Q: What does PBEsol ΔSCF on r²SCAN+rVV10 geometries give for a Cl atom (in Cl3Si; bonded to Si; one of 3 alike) of reacted Si2Cl6 (split into Cl3Si (on Pt), Cl2Si (on Pt) and Cl (on Pt)) on pristine platinum (111) substrate (coverage 0.94 × 10¹⁴ cm⁻²) (remark: not checked against measurements; other products may be lower)?
A: The Cl 2p3/2 BE shift (after adding the work function of the surface without adsorbates, reference: Cl attached to Si in Si₂Cl₆ vapor) is -1.86 eV.

Task: estimate the r²SCAN ΔSCF on r²SCAN+rVV10 geometries result for a Sb atom (in C6H18ClGaSbSi2; bonded to Ga and 2 Si) of the adsorbed product of the step O-GaCl2* + Sb(SiMe3)3 → O-GaCl(Sb(SiMe3)2)* + SiMe3Cl (earlier: GaCl3 monomer binds at O-H and loses Cl as HCl) on α-cristobalite SiO2(101) with 4.9 single silanols per nm² (coverage 0.61 per nm²) (remark: its lab check passed, but had no case like this; its calibration, in a metal, may not carry over; the product may have lower forms; less sure, as electrons probably drifted into a level that the hole pulls down).
Answer: Sb 3d5/2 core-level binding energy (CLBE, from the surface's pre-adsorption vacuum level, aligned to one measured peak) 533.36 eV